- Sc₄Co₂Au (R3̄m, #166): r2SCAN largest sphere-integrated spin magnetic moment 1.08 Bohr magnetons